compound & symmetry & system & functional & calculated smallest valence-to-conduction band gap at the same k-point [eV] \\
\hline
Pb$_3$Tl$_2$O$_5$F$_2$ & I4/mmm & - & HSE06 & 2.342 \\
LiAuCl$_2$ & R$\bar{3}$m & pressurized to 9 GPa & PBEsol & 1.659 \\
GeSi$_5$N$_8$ & Pm & biaxial ε$_∥$ = -2.4%, (100) plane & LDA & 4.349 \\
Zn$_2$Ga$_3$AlO$_8$ & R$\bar{3}$m & biaxial ε$_∥$ = +0.75%, (0001) plane & PBEsol & 2.788 \\
La4O4SSe & P2/m & +1.2% biaxial strain in the (001) plane & PBE & 2.876 \\
Ge2Bi2Te5 & Cm & - & vdW-DF & 0.304 \\
Ba$_2$TiSnO$_6$ & Fm$\bar{3}$m & - & PBE0 & 5.401 \\
W2MoO9 & Cmmm & +2% biaxial strain in the (010) plane & HSE06@PBE & 2.488 \\